Computed values

With PET-OMat-S (machine-learned potential), we obtain for orthorhombic La2HfN (space group Immm) a bulk modulus of 46 GPa.

Calculations on hexagonal Ta4AuC2P (space group P-6m2) with PBEsol yield a bulk modulus of 247 GPa.